DFT results

## Be3Zn3S2Se4 (Cm)
r2SCAN results
volume: 18.9 Å³ per atom

## Y2ZnGeO6 (R3)
r2SCAN+D3(BJ)-ATM results
volume: 11.2 Å³ per atom

## Ti2MoAl5 (Pmmm)
PBEsol results
volume: 15.3 Å³ per atom

## Cs2PbCl2At2 (I4/mmm), -1% uniaxial strain along [110]
r2SCAN results
volume: 45.5 Å³ per atom

## Cu2ZnGeS2Se2 (Fmm2)
PET-OMat-S (machine-learned potential) results
volume: 20.7 Å³ per atom

## Ag2HgSiS3Se (Cm)
r2SCAN+D3(BJ)-ATM results
volume: 22.8 Å³ per atom

## GdSiO (C2/m), -1% uniaxial strain along [11-20]
r2SCAN results
volume: 17.7 Å³ per atom

## Hf2SiN (P63/mmc)
TM results
volume: 14.5 Å³ per atom